## the reaction CCHCHCC* → CCHCHC* + C* on Ru(0001)
RPBE//rev-vdW-DF2 results
activation energy (E$_a$) relative to the adsorbed reactant state: 1.14 eV

## scission of surface-bound SiH$_2$CH$_3$ into surface-bound CH$_3$ and SiH$_2$ on Mo(110)
RPBE//rev-vdW-DF2 results
activation energy (E$_a$) relative to the adsorbed reactant state: 1.31 eV